Simulation summary

CuY5 [C2/m] was studied in DFT (r2SCAN), where its shortest Y–Cu distance equals 2.92 Å and its shortest Y–Y bond length equals 3.42 Å.
Within DFT (r2SCAN), NiTiSrAs2 [I-4m2] is found to have a computed bandgap energy of 0.0 eV.
Within DFT (r2SCAN), Cu3YO4 [Pm-3n] is found to have a bulk elastic modulus of 178 GPa.
Within r2SCAN+U+rVV10, PdMnRbCl6 [Cm] is found to have a net magnetization of 0.0 μ_B/atom.
Within r2SCAN+rVV10, Ba6As3N [R-3] is found to have an electron density-of-states effective mass of 0.30 m_0, an effective density of states at the conduction band edge at 300 K of 4.2e+18 cm⁻³, a gap to the next-higher conduction band of 0.46 eV, a hole effective mass m_h* of 12 m_0, a m*_DOS,h of 11 m_0 and an effective DOS N_v (T = 300 K) of 8.8e+20 cm⁻³.
Within r2SCAN+rVV10, C22H16F6O2S2 [P-1] is found to have a shortest C–H distance of 1.08 Å, a shortest C–F distance of 1.34 Å, a shortest C–O distance of 1.36 Å, a shortest C–C bond length of 1.38 Å and a shortest C–S distance of 1.78 Å.
IrVSe4 [Cm] was studied in r2SCAN+rVV10, where its solar energy absorption of an opaque layer equals 60 %, its visible light transmission (VLT) through a 10 nm film equals 31 %, its hyperbolic window width equals 0.00 eV and its mean imaginary dielectric constant ε₂ due to interband transitions at wavelengths of 800 to 2500 nm equals 9.1.
Within DFT (r2SCAN), Hf2Cd [I4/mmm] is found to have a D(E_F) with spin-orbit interaction of 0.55 per eV per atom.